Simulation summary

an AbbA BaC-stacked antiparallel bilayer of CdI2-type ZnBr2 on GaSe (stacking notation starts at the bottom, capitals mark anions, common in-plane lattice imposed on the layers) was studied in r²SCAN+rVV10 (remark: not checked against measurements; rough, as the fitted sliding curve is poor), where its rigid-layer shear mode frequency equals 12.9 cm⁻¹.
Within rev-vdW-DF2, a bilayer of α-In2Se3-type Al2Te3 (fourfold side down) on α-In2Se3-type Al2Te3 (fourfold side up) in AcBbA CbBaC stacking (site order: bottom to top, uppercase = anion) (remark: not checked against measurements) is found to have a rigid-layer shear mode frequency of 12.5 cm⁻¹ and an interlayer breathing mode frequency in the rigid-layer approximation of 20.5 cm⁻¹.
Within optB86b-vdW, bilayer PbBr2 in the CdI2 structure, parallel, AbC AbC stacked (site order: bottom to top, uppercase = anion) (remark: not checked against measurements) is found to have a rigid-layer shear mode frequency of 13.3 cm⁻¹ and an interlayer breathing mode frequency in the rigid-layer approximation of 22.1 cm⁻¹.
Within r²SCAN+rVV10, a bilayer of GaSe-type GaInSe2 (Se-Ga-In-Se from the bottom) in AbbA BaaB stacking (sites lettered from the bottom, anions in capitals) (remark: rough, as the fitted sliding curve is poor) is found to have a rigid-layer shear mode frequency of 12.1 cm⁻¹.